| Formula | Symmetry | System | Method | Remark | Result |
|---|---|---|---|---|---|
| amorphous SiO2 with 4.1 OH per nm² | - | reaction O-H* + O-InMe2* → (O)2InMe* + CH4 (later ligand exchange; following O-H* + InMe3 → O-InMe2* + CH4; the grafted In is bonded to one O of the surface), 1.45 nm² cell | r2SCAN+rVV10 | not checked against measurements; includes a rearrangement after desorption; one patch of a glass that a learned potential made | desorption energy of the gaseous product -0.11 eV |
| bare RuAl (110) substrate | - | N atom (in C2CoNO3; bonded to O and Co, and to Ru of the surface) of reacted Co(CO)3(NO) (split into C2CoNO3 (on Al and Ru) and CO (on Ru)), surface coverage 1.00 nm⁻² | RPBE ΔSCF on r2SCAN+rVV10 geometries | not checked against measurements; other products may be lower | core-level N 1s binding-energy shift (relative to N bonded to O and Co in gaseous Co(CO)3(NO), after adding the adsorbate-free surface's work function) -3.71 eV |
| 4H-carborundum | - | Si_i, 4H polytype, charge +2, C3v symmetry, atom: the defect's Si, with 3 C and 6 Si as neighbours | HSE06 at r2SCAN's lattice | - | single-atom (Einstein) wavenumber (stiffest axis, with all other atoms held) 536 cm-1 |
| gaseous NHBr | - | name: bromohydridonitrogen | B2GP-PLYP-D3(BJ)//ωB97X-D3(BJ) | not checked against measurements; a ground state's spin is unsure | adiabatic ionization energy 10.13 eV |
| free-standing HfO2 slab (parent phase: polar orthorhombic Pca21, orientation: (110), cation layers: 4) | - | without surface passivation, polar axis along [001] | one-shot HSE06 on r2SCAN+rVV10 orbitals and geometries | not checked against measurements; the k-mesh can miss a band edge | ionisation energy (mean of both faces) 6.78 eV; electron affinity (mean of both faces) 1.51 eV; calculated band gap (counting any surface states) 5.27 eV |
| Ni3Si | Pm-3m | F trapped at a vacancy of Si, F next to 12 Ni, including the vacancy's formation, F taken from HF with release of H2, removed Si referred to the pure element | r²SCAN | not checked against measurements | solution energy (without zero-point energy) 5.33 eV |
| (411) TB in C11b WSi2 | - | - | RPBE | not checked against measurements; the cut leaves faces that lie above the crystal's plain ones | work of separation 3.18 J/m² |
| isolated neutral Ne–Cs atom pair | - | head-on impact, CM-frame energies, lowest electronic state obtained | scalar-relativistic PBE0 | not checked against measurements; the basis may hold a barely bound electron too tightly | distance of closest approach (at 3000 eV) 0.3389 Å |
| the gas-phase dissociation Ru(CO)3(N2)⁻ → Ru(CO)3⁻ + N2 | - | - | ωB97M-V//ωB97X-D3(BJ) | not checked against measurements | dissociation energy at 0 K 0.56 eV |
| the reaction CH2NH2* → CH2NH* + H* on Si-terminated TaSi2(10-12) | - | - | harmonic transition-state theory on r2SCAN+rVV10//rev-vdW-DF2 | the same calculation in rev-vdW-DF2 missed its lab check on barriers | log10 of the forward rate constant in s⁻¹ (200 °C) 0.7; log10 of the forward rate constant in s⁻¹ (300 °C) 2.9; log10 of the forward rate constant in s⁻¹ (400 °C) 4.4 |
| vapor-phase ligand metathesis of WOCl4 with Al(CH3)3 giving WO(CH3)Cl3 and Al(CH3)2Cl | - | - | r2SCAN-D4//ωB97X-D3(BJ) | not checked against measurements | transition-state enthalpy at 298 K (relative to the separated reactants, singlet path, step 1 of 2) -40.8 kJ/mol |
| O vacancy near the interface of a-Al2O3 on In2O3(001) in the bixbyite (Ia-3) structure | - | 5.1 Å into the amorphous Al2O3 from interface 2, total charge +1, reaction: H in the O vacancy → the vacancy + H on a nearby anion | r2SCAN + harmonic transition-state theory | one path at one site in one model; an end point may not be fully relaxed; only H's modes are counted, with one too many at the saddle; no tunnelling; not checked against measurements | kinetic isotope effect on the forward rate, hydrogen over deuterium (at 125 °C) 0.7; kinetic isotope effect on the forward rate, hydrogen over deuterium (at 400 °C) 0.9 |
| InGaZnO4 (amorphous, low density, 4.75 g/cm³) | - | 15 O atoms (those within 4 Å of the defect) at an O vacancy holding two H (charge 0; as two H on metals; the missing O was bonded to 2 In and 1 Ga; nearest metals Ga at 1.7 Å, In at 2.0 Å, In at 2.4 Å, Ga at 3.3 Å and Zn at 3.8 Å) | r²SCAN | not checked against measurements; a learned potential made the glass | mean initial-state O 1s binding-energy shift (relative to the same atoms without the defect) -0.03 eV |
| amorphous Ga2O3 (a-Ga2O3) | - | O atom (bonded to 3 Ga; 2.50 Å from the defect) at an O vacancy (charge +2; the missing O was bonded to 3 Ga; nearest metals Ga at 1.8 Å, Ga at 2.2 Å, Ga at 2.4 Å, Ga at 2.4 Å and Ga at 3.2 Å) | r²SCAN | not checked against measurements; a learned potential made the glass; includes a lasting rearrangement of the glass; without the cell's charged background, about 0.2 eV higher per unit of positive charge; with the core hole its sign may differ | initial-state O 1s binding-energy shift (relative to its element's mean in the defect-free film) -0.22 eV; initial-state O 1s binding-energy shift (relative to the same atom without the defect) 0.26 eV |
| polar orthorhombic (Pca21) ZrO2 with Mo on 6.25% of the cation sites and compensating vacancies on 3.12% of the cation sites | - | stress-free, one quasi-random Zr29Mo2O64 cell, lowest unconstrained path found for polarization reversal in 32 formula units | HSE06 on r2SCAN+rVV10 geometries | - | calculated band gap (at the transition state) 3.54 eV |
| P at the fcc Rh Σ5 (210)[001] symmetric tilt GB | - | solute concentration at the boundary of 1 atom/0.81 nm² | RPBE | only its sign in r2SCAN was checked against measurements | Rice-Wang change in the work of separation per solute atom (negative if embrittling) (solute at its most stable site on either fracture surface) -0.59 eV |